Simulation summary

When Fe3CoPdPt (P2/m) (2 + 2 superlattice) is calculated with DFT (PBEsol), the mean Pd–neighbor distance (13 nearest neighbors) is 2.685 Å and the mean Pt–neighbor distance (13 nearest neighbors) is 2.690 Å.